| Formula | Space group | Method | Calculated largest energy gap near the Fermi level [eV] | Calculated energy separation between the highest filled and lowest empty states [eV] |
|---|---|---|---|---|
| tetragonal ZnMg2O3 | I4/mmm, #139 | PBEsol | 2.327 | 2.327 |